{"compound": "CsLi2P", "space_group": "R-3m", "method": "DD-r²SCANH", "calculated energy gap [eV]": 1.73}